Computed values

Q: What does r2SCAN give for Nb₂Pt₉Ag [P4/mmm, #123]?
A: The interband ε2 (0.5 eV) is 31, the interband ε2 (0.75 eV) is 36, the interband ε2 (1 eV) is 53, the interband ε2 (1.25 eV) is 49, the interband ε2 (1.5 eV) is 44 and the interband ε2 (2 eV) is 36.

Task: estimate the r2SCAN result for ScZrRuZn [F-43m, #216].
Answer: interband ε2 (3 eV) 11 and interband ε2 (5 eV) 9.4

Q: What does r2SCAN give for Sr₇Al₁₀ [R-3m, #166]?
A: The interband ε2 (3 eV) is 13 and the interband ε2 (5 eV) is 4.6.

Task: estimate the r2SCAN result for LaIrIn [C2/m, #12].
Answer: interband ε2 (3 eV) 12 and interband ε2 (5 eV) 9.6

Task: estimate the r2SCAN result for Mg₅Ag₄Sn [P4/mmm, #123].
Answer: interband ε2 (3 eV) 5.9 and interband ε2 (5 eV) 2.2

Task: estimate the r²SCAN+rVV10 result for Hg₂TeI [Ima2, #46].
Answer: interband ε2 (3 eV) 6.8 and interband ε2 (5 eV) 6.4

Task: estimate the r2SCAN result for Sr₂Cu₄Sn₃Ge [P-4m2, #115].
Answer: interband ε2 (0.5 eV) 56, interband ε2 (0.75 eV) 29, interband ε2 (1 eV) 26, interband ε2 (1.25 eV) 20, interband ε2 (1.5 eV) 14 and interband ε2 (2 eV) 7.8

Q: What does r2SCAN give for ZrCuAl₂ [P4/mmm, #123]?
A: The interband ε2 (3 eV) is 16 and the interband ε2 (5 eV) is 11.